Crystal & Symmetry & Theory & Remark & Energy relative to the F-43m order [meV/atom] \\
\hline
tetragonal Al1 Co1 Ni1 Ti1 & No. 131 & r2SCAN meta-GGA & doubtful: it includes the strain energy of another functional's geometry & 154.3 \\
tetragonal Hf1 Ir1 Sb1 & No. 129 & DFT-LDA & doubtful: it includes the strain energy of another functional's geometry & 333.1 \\
tetragonal Al1 Ir1 Ta1 Tc1 & No. 129 & r2SCAN meta-GGA & - & 37.80 \\
NaBaCdSb & P4/nmm & WC & doubtful: it includes the strain energy of another functional's geometry & 147.6 \\
tetragonal Fe1 Hf1 In1 Rh1 & No. 129 & SOGGA & doubtful: it includes the strain energy of another functional's geometry & -26.28 \\
BaPbHfNbO6 & P4/nmm & DFT (PBEsol) & - & 3.804 \\
rhombohedral O4 Si1 Sn1 & No. 160 & HSE06 hybrid DFT & doubtful: two programs disagree under PBEsol & 2.433 \\
tetragonal Ag1 Bi1 Sn1 & No. 129 & HSE06 hybrid DFT & doubtful: it includes the strain energy of another functional's geometry & -1.520 \\
MgZrIrCo & P4/nmm & DFT (PBEsol) & doubtful & 25.00 \\
MgZrRuRh & P-43m & DFT (PBEsol) & doubtful & 5.666 \\
tetragonal Ir1 Mn1 Ru1 Ti1 & No. 131 & PET-OMat-S (machine-learned potential) & - & -22.23 \\
tetragonal Al1 Co1 Ir1 Mn1 & No. 129 & SevenNet-0 (machine-learned potential) & - & 62.05 \\
tetragonal H6 K1 Mn1 Na1 & No. 131 & HSE06 hybrid DFT & doubtful: it includes the strain energy of another functional's geometry & 0.645 \\
tetragonal Co1 Ge1 V1 & No. 131 & r2SCAN meta-GGA & - & 294.2 \\
cubic Ge1 Pt1 Ti1 & No. 215 & r2SCAN+rVV10 & doubtful: it includes the strain energy of another functional's geometry & 335.1 \\
cubic Ba1 Ge1 Hg1 Sr1 & No. 215 & AM05 & doubtful: it includes the strain energy of another functional's geometry & 117.3 \\
tetragonal Ca1 F1 H1 & No. 129 & PET-OMat-S (machine-learned potential) & - & -16.19 \\
WMnFeGa & P-43m & DFT (PBEsol) & - & 25.67 \\
NaCaIrH6 & P4/nmm & RPA@r2SCAN & - & 7.657 \\
cubic Al1 Li1 Pd1 Zr1 & No. 215 & r2SCAN+rVV10 & doubtful: it includes the strain energy of another functional's geometry & 144.5 \\